Compound, Functional, Result
NH₃ on the Ni/Si-terminated (111) surface of NiSi, rev-vdW-DF2, shortest bond from adsorbate N to surface Si 1.97 Å; N-H bond length within the adsorbate 1.03 Å
CH₃CH(CH₃)NH(ads) on CoSi₂(111) with Si termination, rev-vdW-DF2, shortest bond from adsorbate N to surface Si 1.80 Å; shortest bond from adsorbate N to surface Co 2.08 Å; longest C-C bond length within the adsorbate 1.53 Å; C-N bond length within the adsorbate 1.49 Å